crystal & symmetry & case & method & remark & isotropic ⁹¹Zr hyperfine coupling a [MHz] \\
\hline
monoclinic ZrO2 & P21/c & F on O's site next to Y on Zr's site, charge -1, spin 1/2, on the O site with 3 Zr at a mean 2.09 Å, about C1 symmetry, nucleus: Zr with 7 O at 2.06 to 2.25 Å, 3.4 Å from the atom with the most spin & DFT-HSE06 & hardly checked against measurements for such a metal; much of the isotropic part may be the PAW potential's error; the isotropic part is numerically unsure by about 3 MHz; the orbital term is left out, and may be large; the isotropic part lacks core polarization & -6.06 \\